Simulation summary

When antipolar orthorhombic (Pbca) HfO2 with Se on 1.56% of the anion sites (stress-free, Hf32O63Se cell) is calculated with r2SCAN+rVV10, the cell volume per cation is 33.28 Å³.

When Pca2₁ Hf₀.₅Zr₀.₅O₂ with an uncompensated oxygen-vacancy concentration of 3.12% of the O sublattice ((001) film at -2% biaxial strain, one quasi-random Hf16Zr16O62 cell) is calculated with DFT-PBEsol (remark: not checked against measurements), the orientationally averaged static dielectric constant, clamped cell is 22.7, the ε_zz^S (static, z along the film normal) is 23.7, the average high-frequency dielectric constant ε_∞ is 5.81, the static dielectric tensor component ε_11 at fixed strain, with 1 along the long axis a is 20.2, the clamped static relative permittivity along b is 24.3 and the ε_cc(0) at fixed strain, c being the polar axis is 23.7.

When an O atom (bonded to 1 In and 2 Ga at 1.87 to 2.18 Å) in indium gallium oxide (amorphous, 1 In per 2 Ga) (defect-free, quenched sample 7) is calculated with LAK on r2SCAN geometries (remark: such values missed their lab check; a learned potential made the glass), the nuclear quadrupole coupling constant C_Q of ¹⁷O is 5.65 MHz.

We ran hybrid DFT (HSE06) on Y on Al's site next to a vacancy of Al in alpha-Al2O3 (R-3c) (charge 0, spin 1/2, about C1 symmetry, nucleus: Al with 6 O at 1.86 to 1.94 Å, 1.89 Å from the atom with the most spin) (remark: a lower, rearranged state exists) and found that its quadrupole coupling constant C_Q(²⁷Al) is -3.69 MHz, its η_EFG is 0.77, its spin density integrated over the atom's Voronoi cell is -0.005 electrons, its s-orbital spin population in the atom's PAW sphere is -0.002 electrons, its site-projected net spin of p character (PAW sphere) is -0.004 electrons and its d-orbital spin population in the atom's PAW sphere is -0.001 electrons.

We ran ωB97M-V/C-PCM//B3LYP-D4 with no outer waters on the aqueous equilibrium [MoO2(C2HO4)2(H2O)] + C2H2O4 ⇌ [MoO2(C2HO4)2(C2H2O4)] + H2O (ligand, in any protonation state: oxalate) (remark: not checked against measurements, and ωB97M-V/SMD's mean absolute error on binding constants is 9.3 log units) and found that its log K value for the reaction at 25 °C is -4.4.

When Ta_Ga in β-gallium sesquioxide (charge +1, spin 1/2, on the Ga site with 6 O at a mean 2.00 Å, about Cs symmetry, nucleus: Ga with 4 O at 1.83 to 1.85 Å, 3.34 Å from the atom with the most spin, mean of 2 alike) is calculated with DD-PBE0 on HSE06 geometries (remark: sensitive to the k-mesh), the C_Q(⁶⁹Ga) is 16.6 MHz and the spin density integrated over the atom's Voronoi cell is 0.005 electrons.

When Re substituting for Sn in tetragonal rutile SnO₂ (global-minimum configuration found for each charge state) is calculated with hybrid DFT (HSE06) (remark: not checked against measurements), the ΔV_rel (q = +1, E_F = E_V) is -4.3 Å³ and the charge-state +1 relaxation volume, Fermi level pinned to the conduction band edge is 4.6 Å³.

When Mg substituting for Cu at the coincidence interface of Al-terminated θ-CuAl₂(001) with two sheets of graphene (one solute atom per 1.08 nm², matched at 3:20 surface cells, rotated by 15°, graphene strained by 3.5% and -0.4%) is calculated with rev-vdW-DF2 (remark: not checked against measurements; an idealized interface, with no sites tried inside the graphene; the solute relaxes over 1 Å off that site), the lowest segregation energy, referenced to a substitutional site in bulk CuAl₂ (negative values favour segregation) is -0.27 eV.

We ran rev-vdW-DF2 on parallel-stacked CdI₂-type ZnCl₂-on-HfS₂ bilayer, AbC AbC (sites lettered from the bottom, anions in capitals, strained to a common lattice) (remark: not checked against measurements) and found that its vacuum-aligned VBM (upper-side vacuum) is -6.388 eV and its E_CBM w.r.t. the vacuum above the top surface is -5.301 eV.

We ran r2SCAN+rVV10 on an antiparallel bilayer of MgBr2 on GaSe with its upper layer shifted 1/6 of the cell's long diagonal from AbbA AcB stacking (sites lettered from the bottom, anions in capitals, strained to a common lattice, AbbA BaC is at 1/3) (remark: not checked against measurements) and found that its energy with respect to the AbbA BaC stacking configuration is 34.61 meV per unit cell, its vdW gap d_vdW (atomic plane to atomic plane) is 3.682 angstrom and its potential step (top vacuum minus bottom vacuum) is 57.4 mV.

When the Nb_Hf-V_O associate in baddeleyite-type hafnium(IV) oxide (charge -3, spin 1, on the O site with 3 Hf at a mean 2.08 Å, about C1 symmetry, nucleus: O with 3 Hf at 2.07 to 2.15 Å, 2.83 Å from the atom with the most spin) is calculated with r2SCAN on HSE06 geometries (remark: the ground state is unsure; in a test radical the isotropic part was over 25% off the all-electron value), the isotropic hyperfine interaction with the oxygen-17 nucleus is -8.05 MHz and the ¹⁷O anisotropic HFCC A_aniso (A∥ = A_iso + 2A_aniso) is -1.26 MHz.

We ran HSE06 on r2SCAN geometries on an O atom (bonded to 4 In; 2.67 Å from the defect) at interstitial H (charge -1; as H on metal; nearest metals Zn at 1.7 Å, In at 1.9 Å, In at 2.7 Å, In at 3.1 Å and In at 3.2 Å) in amorphous In-Zn oxide (In:Zn = 2:1) (remark: such values missed their lab check; a learned potential made the glass; usually not the lowest form at this charge) and found that its nuclear quadrupole coupling constant C_Q of ¹⁷O is -2.73 MHz.